The reaction O-H* + ZrCl4 → O-ZrCl3* + HCl at a full inhibitor layer of (dimethylamino)trimethylsilane (bound by SiMe3(NMe2) + H* → SiC3H9* + C2H7N; 2.8 per nm²) on amorphous SiO2 with 4.1 OH per nm² (1.45 nm² cell) was studied in optB88-vdW//r²SCAN+rVV10 (remark: not checked against measurements; one patch of a glass that a learned potential made; the slab has a lower form), where its transition-state energy (relative to the separated reactants) equals 0.57 eV, its activation barrier (from the adsorbed state) equals 1.27 eV, its shift of the transition-state energy by the inhibitor (inhibited less uninhibited surface, each at its best site) equals 1.25 eV, its reaction energy (from the separated reactants to the adsorbed products) equals 0.37 eV and its reaction energy (from the separated reactants to the separated products) equals 0.16 eV.

The reaction HfCl4 → HfCl3* + Cl* at a full inhibitor layer of benzenethiol (bound by PhSH → C6H5* + S* + ½ H2; 2.0 per nm²), less one molecule per cell, on clean (110) surface of tungsten (A = 1.48 nm² per cell) was studied in r²SCAN+rVV10 (remark: not checked against measurements), where its transition-state energy (relative to the separated reactants) equals -2.47 eV, its activation barrier (from the adsorbed state) equals 0.18 eV, its shift of the transition-state energy by the inhibitor (inhibited less uninhibited surface, each at its best site) equals 0.55 eV and its reaction energy (from the separated reactants to the adsorbed products) equals -3.04 eV.

The reaction O-H* + AlMe2(OiPr) → O-AlMe2* + iPrOH (AlMe2(OiPr) = isopropoxodimethylaluminium) at a full inhibitor layer of bis(dimethylamino)dimethylsilane (bound by SiMe2(NMe2)2 + H* → SiC4H12N* + C2H7N; 1.8 per nm²) on a-Al₂O₃ with an OH site density of 7.2 sites/nm² (A = 1.11 nm² per cell) was studied in r²SCAN+rVV10 (remark: not checked against measurements; one patch of a glass that a learned potential made; the slab has a lower form), where its transition-state energy (relative to the separated reactants) equals -0.54 eV, its activation barrier (from the adsorbed state) equals 1.42 eV, its shift of the transition-state energy by the inhibitor (inhibited less uninhibited surface, each at its best site) equals 1.88 eV, its reaction energy (from the separated reactants to the adsorbed products) equals -1.06 eV and its reaction energy (from the separated reactants to the separated products) equals -0.63 eV.

Within rev-vdW-DF2//r²SCAN+rVV10, the reaction Mo(PhEt)2 → C16H19Mo* + H* (by C-H scission; Mo(PhEt)2 = bis(ethylbenzene)molybdenum) on clean (0001) surface of ruthenium (A = 1.01 nm² per cell) (remark: r2SCAN+rVV10 missed its lab check on barriers; a structure isn't fully relaxed; crowded by its periodic images) is found to have a transition-state energy (relative to the separated reactants) of -2.47 eV.

The reaction Mo(CO)6 → Mo(CO)5* + CO at a full inhibitor layer of pivalic acid (bound by tBuCOOH + NH2* → C5H9O2* + NH3; 3.4 per nm²) on a-Si₃N₄ slab terminated by NH₂ (4.3 nm⁻²) and NH (4.3 nm⁻²) (A = 1.16 nm² per cell) was studied in r²SCAN+rVV10 (remark: not checked against measurements; from a constrained structure, not a true saddle; its edge-sharing tetrahedra may be unusually reactive; one patch of a glass that a learned potential made; the slab has a lower form), where its transition-state energy (relative to the separated reactants) equals 5.50 eV, its activation barrier (from the adsorbed state) equals 5.87 eV and its shift of the transition-state energy by the inhibitor (inhibited less uninhibited surface, each at its best site) equals 4.96 eV.

Within r²SCAN+rVV10, the reaction Ru(EtCp)(dmpd) → Ru(dmpd)* + EtCp* (Ru(EtCp)(dmpd) = (2,4-dimethylpentadienyl)(ethylcyclopentadienyl)ruthenium) at a full inhibitor layer of aniline (bound by aniline → C6H6N* + ½ H2; 4.5 per nm²) on bare TiN(100) slab (A = 1.78 nm² per cell) (remark: not checked against measurements; a structure isn't fully relaxed; a surface atom is drawn up, over an unknown barrier; from a constrained structure, not a true saddle; its electronic state is in doubt) is found to have a transition-state energy (relative to the separated reactants) of 5.00 eV, an activation barrier (from the adsorbed state) of 5.55 eV and a shift of the transition-state energy by the inhibitor (inhibited less uninhibited surface, each at its best site) of 4.73 eV.